Compound; Symmetry; Theory; Result
MnAlSiO5; Pnnm; r²SCAN+U; wavenumber of the lowest optical phonon at the Γ point 132 cm^-1
Gd3AlO6; Cmc21; r2SCAN; wavenumber of the lowest optical phonon at the Γ point 73 cm^-1
tetragonal HgAgLiI4; I-4, No. 82; r²SCAN+rVV10; "wavenumber of the lowest optical phonon at the Γ point 26 cm^-1; frequency of the highest optical mode at the Γ point (LO–TO splitting included) 317 cm^-1"
orthorhombic FeNd3O6; Cmc21, No. 36; r2SCAN; wavenumber of the lowest optical phonon at the Γ point 73 cm^-1